{"formula": "α-cristobalite SiO2(101) with 4.9 single silanols per nm²", "case": "etch step (*O)SiF3 + HF(g) + NH3(g) → *OH + NH3(g) + SiF4(g) (HF breaking the last Si-O back bond, with NH3 as the proton's relay; once the site has reacted with 2 HF), 1.63 nm² cell", "xc": "ωB97M-V//r2SCAN+rVV10 with a CCSD(T) cluster correction", "remark": "r2SCAN+rVV10 missed its lab check on barriers; a higher saddle may lie on the way; a lower path may exist", "reaction barrier with respect to the adsorbed reactant [eV]": 0.87, "transition state energy with respect to the separated reactants [eV]": -0.72, "reverse reaction barrier with an intermediate as the initial state [eV]": 0.54, "highest overall barrier between any state and a later state, with the desorption step counted [eV]": 1.50}
{"formula": "silicon carbide", "sg": "P63mc, hexagonal", "case": "knocked-on silicon atom, 4H polytype, PKA on one of the inequivalent sites, coordinated by 4 C, 192-atom supercell at 0 K, recoil direction about 3° from [0001] and 3° from the direction to a bonded neighbor, impact parameter 0.1 Å with the C atom 1.9 Å ahead", "xc": "r2SCAN molecular dynamics", "remark": "not checked against measurements; from the kinematics of one head-on collision with a free atom", "threshold H ion energy for any lasting displacement damage [eV]": 441, "threshold He ion energy for any lasting displacement damage [eV]": 135, "threshold B ion energy for any lasting displacement damage [eV]": 73.5, "threshold F ion energy for any lasting displacement damage [eV]": 61.3, "threshold Ar ion energy for any lasting displacement damage [eV]": 60.9, "threshold As ion energy for any lasting displacement damage [eV]": 74.4}
{"formula": "amorphous InZnO_x (In/Zn = 2/1)", "case": "In atom (bonded to 5 O at 2.09 to 2.31 Å), defect-free, melt-quenched sample 8", "xc": "r2SCAN meta-GGA", "remark": "such values missed their lab check, which had only other elements; a learned potential made the glass", "¹¹⁵In quadrupolar coupling constant C_Q [MHz]": 214, "EFG tensor asymmetry": 0.40}
{"formula": "an O vacancy holding one H in amorphous In-Sn oxide (In:Sn = 9:1)", "case": "Fermi level at the conduction band minimum, against ½O2 and ½H2", "xc": "HISS", "remark": "a learned potential made the glass; not checked against measurements; some of its traps are shallow in r2SCAN, and may ionise in a larger cell", "formation energy spread (1σ) over sites at charge +1 [eV]": 0.49}